crystal, space group, case, theory, remark, result
single Pt adatom on suspended graphene with a Stone–Wales (55-77) defect, -, at its final position after adsorption, r2SCAN+rVV10, -, Bader partial charge of platinum 0.04 e; m_Hirshfeld(Pt) 0.00 μ_B; total magnetization 0 μ_B; shortest Pt–C distance d_min 2.02 Å
TiC, No. 225, Pt incorporated on the Ti sublattice, r2SCAN meta-GGA, -, partial charge on platinum from Bader analysis 0.46 e; Pt magnetic moment 0.0 μ_B; trace of the relaxation volume tensor 0.9 Å^3; closest Pt-C contact 2.19 Å
adsorbate-free Ir(111), -, "Pt atom (bonded to 6 C) of intact adsorbed Pt(MeCp)Me3, at a coverage of 0.98/nm²", r2SCAN on r2SCAN+rVV10 geometries, "a charge-transfer final state, so the main line may lie higher", Bader charge of Pt with the core hole (hole charge included) 0.45 e; increase in the adsorbate's Bader electron population with the core hole (an overestimate of the charge transfer) 0.95
one Pt atom on free-standing monolayer 1H-WSe2 with one W vacancy, -, where it lands from below, r2SCAN+rVV10, -, Bader partial charge of platinum -0.06 e; m_Hirshfeld(Pt) 0.00 μ_B; total magnetization 0 μ_B; shortest Pt–Se distance d_min 2.44 Å; shortest Pt–W distance d_min 2.84 Å
HfN, No. 225, "vacancy-mediated migration of Pt, replacing hafnium, with a hafnium-site vacancy as its partner", r2SCAN meta-GGA, -, net Bader charge of the Pt atom in the transition state -0.29 e; Pt magnetic moment at the saddle point 0.0 μ_B; defect relaxation volume in the saddle-point configuration 8.0 Å^3; closest Pt-N contact in the saddle-point configuration 2.05 Å; closest Pt-Hf contact in the saddle-point configuration 2.60 Å